Simulation summary

* BaFeO2F (C2221): PBE net moment 0.00 μB per atom
* NaLiHg2Cl6 (sodium lithium mercury chloride) (Pmc21): r2SCAN+rVV10 energy of formation -1.32 eV per atom
* Li3TiCl6 (lithium titanium chloride) (P2/m): r2SCAN density 2.32 g/cm³, energy above competing phases 34 meV/atom, cohesive energy 3.70 eV/atom
* HgPtF6 (mercury platinum fluoride) (R-3): r2SCAN density 7.49 g/cm³, energy above competing phases -85 meV/atom, cohesive energy 3.02 eV/atom [measured: density 7.55 g/cm³ (LiSbF6 type, powder)]
* PbCu2SiS4 (P3121): HSE06 calculated least direct gap 2.49 eV, calculated band gap with spin-orbit coupling 1.43 eV [measured: PbCu2SiS4 (α, trigonal): band gap 1.69 eV]
* Cs2CuSbCl6 (Fm-3m): HSE06 volume 28.9 Å³ per atom
* gold trichloride (P21/c): r2SCAN+rVV10 density 4.91 g/cm³, energy above competing phases -87 meV/atom, cohesive energy 2.39 eV/atom [measured: density 4.67 g/cm³]
* K4GaCr2F12 (potassium gallium chromium fluoride) (I41md): r2SCAN+U calculated least direct gap 1.69 eV
* Be6Si3N8 (P-4m2): PBE volume 9.5 Å³ per atom
* Na2CdF4 (sodium cadmium fluoride) (P21/c): r2SCAN net moment 0.00 μB per atom
* Y2HgTe4 (yttrium mercury telluride) (Pm): r2SCAN density 5.85 g/cm³, energy above competing phases 85 meV/atom, cohesive energy 3.73 eV/atom
* ScCoC2 (Cc): r2SCAN density 4.95 g/cm³, cohesive energy 6.31 eV/atom, states at Fermi level 0.352 per eV per atom
* Co2Si3 (cobalt silicide) (P-4c2): r2SCAN volume 11.9 Å³ per atom
* MgRh6P4 (magnesium rhodium phosphide) (P-6m2): PBE density 8.27 g/cm³, energy above competing phases 16 meV/atom, cohesive energy 5.28 eV/atom, states at Fermi level 0.47 per eV per atom
* NaC2N3 (R32): r2SCAN energy of formation -0.19 eV per atom
* Rb2CrF4 (rubidium chromium fluoride) (P4/mmm): HSE06 calculated band gap 4.29 eV